Computed values

Formula	Space group	System	Theory	Remark	Calculated energy band gap [eV]
tetragonal K2GaH5	P4/mmm, #123	-	DSH	-	3.38
NaAgBaFeV2O8	P3m1	-1% biaxial strain in the (0001) plane	HSE06 hybrid DFT	doubtful: a missing or small moment may come from starting with too little spin, or none	2.93
orthorhombic Mg2Pt4B	Cmmm, #65	ε_biax = -3% in the (001) plane, all other strains zero	HSE06 hybrid DFT	-	0.00
Mo3Se5Te	Cm	-	HSE06+D3(BJ)	-	1.32
monoclinic Hf2Zr2Se7Te	Pm, #6	-	r2SCAN meta-GGA	doubtful: the gap is so narrow that the bands may be crossed or inverted	0.12
monoclinic TaNbPdSe6	Cm, #8	at the lattice parameters of TaNbPdS6	HSEsol	-	0.00
monoclinic InB3N4	Cm, #8	-	sX-LDA	-	1.02
CrV3P4	Pm	+1% biaxial strain in the (001) plane	r2SCAN+rVV10	-	0.00
cubic MnZn3Pt12	Im-3m, #229	-	DFT (PBEsol)	-	0.00
orthorhombic Mg2Cd3S3Se2	Imm2, #44	uniaxial strain ∥ [001]: -0.5%	PBEsol0	-	2.91
VSn3S7Se	P3m1	-	sX-LDA	-	0.00
monoclinic RbAlP	C2/m, #12	at the lattice parameters of RbInP	WC	-	0.52
monoclinic Zn7S2Se2Te3	C2/m, #12	-	HSE06 hybrid DFT	-	0.00
orthorhombic Pb3ZnSSe3	Amm2, #38	at a pressure of 0.5 GPa	M11	-	5.17
tetragonal La2YO2	I4/mmm, #139	uniaxial strain ∥ [100]: +2.4%	DFT (PBEsol)	-	0.00
Pb2HgSTe2	I4/mmm	at 4.5 GPa	r2SCAN meta-GGA	-	0.00
tetragonal Zr2RuPt3Si4	P-4m2, #115	-	r2SCAN meta-GGA	-	0.00
orthorhombic In2Al3P4Sb	Imm2, #44	at the lattice parameters of In2Al3As4Sb	HSE06 hybrid DFT	-	1.37
Ga5As2Sb3	I-4m2	+0.8% uniaxial strain along [110]	evGW0@r2SCAN	-	0.92
Pb2V3O8	C2/m	on the lattice of Pb2Ti3O8	PBEsol+DMFT	-	0.00
trigonal RaAs2O6	P-31m, #162	-	SCAN	-	3.82
orthorhombic Sc2ZrNiCu2Al3	Amm2, #38	-	TASK	-	0.00
rhombohedral Mg2SnGeS6	R3, #146	-	HSE12s	-	2.12
rhombohedral Pb3CdTe4	R-3m, #166	ε_biax = +2.4% in the (0001) plane, all other strains zero	HSE06 hybrid DFT	-	0.96
MgSnSTe	Amm2	-	DFT (PBEsol)	-	0.00
orthorhombic Fe2PdAl2B2	Cmmm, #65	biaxially strained by -2.4% in the (001) plane	DFT (PBEsol)	-	0.00
tetragonal Ba2ZrS2Te2	I4/mmm, #139	uniaxial strain ∥ [001]: -1.5%	r2SCAN meta-GGA	-	0.26
orthorhombic TaSe5	Cmcm, #63	biaxially strained by +1% in the (100) plane	HSE06+D3(BJ)	-	0.00
orthorhombic Ga4AlInN6	Cmmm, #65	uniaxial strain ∥ [001]: +1.6%	evGW0@r2SCAN	-	1.28
tetragonal CoPd5Si3	I-4m2, #119	-	HSE06 hybrid DFT	-	0.00
trigonal Ba3Ta2CrO9	P-3m1, #164	-	HSE06 hybrid DFT	-	0.00
triclinic C36H32O4	P-1, #2	-	PBEsol0	-	5.00